Calculated properties

PBEsol run on Hf2NiGe2 (hafnium nickel germanide) (C2/m), (010) slab, 7.8 Å thick finished: E_surf = 2.27 J/m^2
WC run on Ga5N2As2Sb(11-20) surface (R3m), 3.7 Å thick (remark: doubtful: it includes the strain energy of another functional's geometry) finished: E_surf = 0.16 J/m^2
PBEsol run on Nb6MoCr intermetallic (I4/mmm), (100) slab, 9.0 Å thick finished: E_surf = 2.51 J/m^2
PBEsol run on HfTa2Al2 intermetallic (P4/mbm), (101) slab, 10.8 Å thick finished: E_surf = 2.46 J/m^2
PBEsol run on FrLiMgTe2 (francium lithium magnesium telluride) (I-4m2), (100) slab, 6.9 Å thick finished: E_surf = 0.47 J/m^2
PBEsol run on ErS (Fm-3m), (001) surface, 10.9 Å film (remark: not the ground state; doubtful: the cells may be in different spin or electronic states, so their differences needn't come from the stated change) finished: E_surf = 0.61 J/m^2
BEEF-vdW run on Ti3Sn2N5 (titanium tin nitride) (C2/m), (100) slab, 20.0 Å thick (remark: doubtful: it includes the strain energy of another functional's geometry) finished: E_surf = -1.75 J/m^2
PBEsol run on In5N2PAs2 (R3m), (11-20) surface, 5.9 Å film finished: E_surf = 0.56 J/m^2
r²SCAN run on Ti10Sn7 intermetallic (P-31m), (11-20) slab, 8.1 Å thick finished: E_surf = 1.63 J/m^2
PET-OMat-S (machine-learned potential) run on Ti2ZnAl intermetallic (P4/mmm), (110) slab, 5.9 Å thick finished: E_surf = 1.60 J/m^2
r²SCAN run on Y5Cu4Ga intermetallic (P4/mmm), (110) slab, 4.9 Å thick finished: E_surf = 1.15 J/m^2
PET-OMat-S (machine-learned potential) run on RbAgF2 (rubidium silver fluoride) (R-3m), (10-10) slab, 3.5 Å thick finished: E_surf = 0.18 J/m^2
LDA run on RuNi5Al6 (Cmmm), (010) surface, 6.1 Å film (remark: doubtful: it includes the strain energy of another functional's geometry) finished: E_surf = 2.15 J/m^2
r²SCAN+SOC run on Mo2Sb3 (C2/m), (100) surface, 11.8 Å film (remark: doubtful: it includes the strain energy of another functional's geometry) finished: E_surf = 0.61 J/m^2
PBEsol run on MgSc5Ir4 (P4/mmm), (110) surface, 6.6 Å film finished: E_surf = 1.70 J/m^2
BLYP run on Fe4Co4PtNi (Amm2), (010) surface, 3.6 Å film (remark: doubtful: it includes the strain energy of another functional's geometry) finished: E_surf = 1.97 J/m^2